DFT results

Calculations on the (11-20) surface of wurtzite CdO [P63mc] (5.4 Å film) with r²SCAN yield an electron affinity of 4.77 eV.
Calculations on the (110) face of F₆PdTl₂ [Fm3̄m] (t_film = 12.1 Å) with r²SCAN yield an electron affinity of 5.64 eV.
With r²SCAN, we obtain for the (110) surface of La2PAs [P4/mmm] (12.1 Å film) an electron affinity of 3.70 eV.
Calculations on the (100) face of Mg₃S₂Se [Immm] (t_film = 7.4 Å) with HSE yield an electron affinity of 3.19 eV.
Calculations on the (11-20) surface of In2Ga3AsSb4 [R3m] (4.4 Å film) with HSE yield an electron affinity of 3.59 eV.
Calculations on a freestanding sheet of I₂OTh [R3m] (2 layers thick) with rVV10 yield an electron affinity of 4.37 eV.
Calculations on the (100) surface of CsHSe [P21/m] (9.5 Å film) with N12-SX yield an electron affinity of 1.17 eV.
With HSE, we obtain for the (112̄0) face of ordered Mg₀.₈Zn₀.₂Se [R3m] (t_film = 6.2 Å) an electron affinity of 3.07 eV.
Calculations on a freestanding sheet of PdSe₄Sn [C2/m] (thickness 1 layer) with DFT-LDA yield an electron affinity of 5.32 eV.
With DFT-LDA, we obtain for the (11-20) surface of Ca2SnTe3 [P-3m1] (8.9 Å film) an electron affinity of 3.39 eV.
With GGA-PBEsol, we obtain for a thin film exposing the (112̄0) face of barium hexafluorotitanate (~7 Å thick, outermost F replaced by Cl) an electron affinity of 5.23 eV.
With r2SCAN+D4, we obtain for a freestanding sheet of ordered In₀.₇₅Ga₀.₂₅Se₀.₇₅S₀.₂₅ [Pmc2₁] (thickness 1 layer) (remark: doubtful) an electron affinity of 4.24 eV.
With HSE12, we obtain for a (010) film of Ca2PbSnO6 (about 12 Å thick (on the ordered crystal's own axes), with Se for the outermost O) an electron affinity of 5.25 eV.
Calculations on the (110) face of monoclinic hafnia [P2₁/c] (t_film = 3.6 Å) with r²SCAN yield an electron affinity of 2.26 eV. In experiments on HfO2 (phase not stated), the electron affinity is 2.5 eV.
Calculations on the (112̄0) face of AlCoLa₂O₆ [R3̄] (t_film = 8.0 Å) with r2SCAN+rVV10 yield an electron affinity of 4.52 eV.
Calculations on the (110) face of AlAuS₂ [P2/c] (t_film = 12.6 Å) with r²SCAN yield an electron affinity of 4.90 eV.